DFT results

Sr$_{3}$V$_{2}$O$_{8}$ (R$\bar{3}$m), holes
functional: r2SCAN + SOC
Seebeck coefficient S at T = 600 K and doping concentration 1e+18 cm⁻³: 827 uV/K
Seebeck coefficient S at T = 600 K and doping concentration 1e+19 cm⁻³: 628 uV/K
Seebeck coefficient S at T = 600 K and doping concentration 1e+20 cm⁻³: 430 uV/K
Seebeck coefficient S at T = 600 K and doping concentration 1e+21 cm⁻³: 231 uV/K

CaZn$_{3}$F$_{8}$ (Cm)
functional: r2SCAN meta-GGA
position of the strongest Raman peak: 97 cm-1
percent area of the most intense Raman band: 20
scattering efficiency of the strongest Raman line: 5.5 ×10⁻⁹ per cm per sr
Raman scattering efficiency integrated over the whole spectrum: 27 ×10⁻⁹ per cm per sr
isotropic average of the electronic dielectric tensor: 2.24

marcasite FeTe$_{2}$ (Pnnm), evaluated at temperature T = 300 K
functional: r2SCAN meta-GGA
phonon frequency below which 50% of the heat is carried: 72 cm-1
phonon frequency below which 90% of the heat is carried: 141 cm-1

La$_{5}$Ti$_{2}$O$_{12}$ (C2/m)
functional: r2SCAN meta-GGA
remark: In frozen waves, with the same functional and other k-points, the mode nearest to the one at 22 cm⁻¹ lies at 4, so that frequency is doubtful
% change in a per 1% change in cell volume: 0.27
per cent change in b-axis length for a unit-cell volume change of 1 per cent: 0.30
relative change in cell parameter c (%) for a relative volume change of 1%: 0.45

Sr$_{5}$Mn$_{5}$O$_{13}$ (P4/m), evaluated at temperature T = 600 K
functional: r2SCAN+U
lattice thermal conductivity along the a axis: 2.1 W/(m·K)
κ$_{lat}$ (b axis): 2.1 W/(m·K)
c-axis lattice thermal conductivity: 3.0 W/(m·K)

K3MoO(SH)S3 (Pmn21)
functional: r2SCAN+rVV10
average vibrational frequency of the potassium atoms: 114 cm-1
average vibrational frequency of the molybdenum atoms: 246 cm-1
average vibrational frequency of the oxygen atoms: 423 cm-1
average vibrational frequency of the hydrogen atoms: 1114 cm-1
average vibrational frequency of the sulfur atoms: 204 cm-1

Ca2RhTaO6 (P21/c)
functional: r2SCAN + SOC
remark: The undoped crystal's own electrons and holes change the coefficient by 10 μV/K or more up to 10¹⁸ per cm³ at 900 K, and the second set's often at heavier doping and lower temperature too. Those values hang on the gap, and on giving electrons and holes the same relaxation time. r2SCAN usually makes a gap too narrow. HSE06 gives these bands a gap of 2.93 eV; The holes are so heavy that they may hop rather than move in bands, which the calculation assumes
intrinsic electron or hole concentration at 900 K: 5.7e+16 cm⁻³

CaNi$_{2}$O$_{4}$ (P2/c)
functional: r2SCAN+U
net magnetization: 0.14 μB/atom

NbV2O6 (P1), at 600 K
functional: r2SCAN+U
median phonon MFP for thermal transport: 16 nm
median speed of heat-carrying phonons: 3.7 km/s
median phonon lifetime (heat-carrying modes): 3.9 ps

MgZnPdF$_{6}$ (P$\bar{3}$1c)
functional: r2SCAN meta-GGA
remark: without LO-TO splitting
highest Γ-point phonon frequency: 521 cm-1

TlBa3US6 (R-3c), at 300 K
functional: r2SCAN+rVV10
median phonon MFP for thermal transport: 20 nm
median speed of heat-carrying phonons: 1.7 km/s
median phonon lifetime (heat-carrying modes): 12 ps

MnTiO$_{3}$-II
functional: r2SCAN+U and HSE06
second-order elastic constant C$_{11}$: 320 GPa
second-order elastic constant C$_{12}$: 147 GPa
second-order elastic constant C$_{13}$: 106 GPa
second-order elastic constant C$_{33}$: 231 GPa
second-order elastic constant C$_{44}$: 66.3 GPa
second-order elastic constant C$_{14}$: 16.3 GPa

MnB$_{4}$ (Pnnm), evaluated at temperature T = 300 K
functional: r2SCAN meta-GGA
phonon frequency below which 50% of the heat is carried: 163 cm-1
phonon frequency below which 90% of the heat is carried: 325 cm-1

Sb$_{2}$S$_{3}$ (P2$_{1}$/c), evaluated at temperature T = 300 K
functional: r2SCAN+rVV10
phonon frequency below which 50% of the heat is carried: 36 cm-1
phonon frequency below which 90% of the heat is carried: 94 cm-1

AgScHfS$_{4}$ (Imma)
functional: r2SCAN + SOC
remark: The undoped crystal's own electrons and holes change the coefficient by 10 μV/K or more up to 10¹⁸ per cm³ at 900 K, and the second set's often at heavier doping and lower temperature too. Those values hang on the gap, and on giving electrons and holes the same relaxation time. r2SCAN usually makes a gap too narrow. HSE06 gives these bands a gap of 1.55 eV
undoped electrical conductivity over relaxation time along the a axis at 600 K: 0.00047 ×10¹⁸ per Ω m s
undoped electrical conductivity over relaxation time along the a axis at 900 K: 0.022 ×10¹⁸ per Ω m s
b-axis electrical conductivity per relaxation time σ/τ of the undoped material at 600 K: 0.00029 ×10¹⁸ per Ω m s
b-axis electrical conductivity per relaxation time σ/τ of the undoped material at 900 K: 0.015 ×10¹⁸ per Ω m s
intrinsic c-axis conductivity normalised by the relaxation time τ at 600 K: 0.00025 ×10¹⁸ per Ω m s
intrinsic c-axis conductivity normalised by the relaxation time τ at 900 K: 0.013 ×10¹⁸ per Ω m s

AgIn$_{5}$Se$_{4}$S$_{4}$ (P$\bar{4}$2m)
functional: r2SCAN meta-GGA
NLO coefficient d$_{powder}$: 26.6 pm/V
maximum SHG coefficient d for parallel pump and harmonic polarizations: 36.3 pm/V
Miller's delta: 0.153 pm/V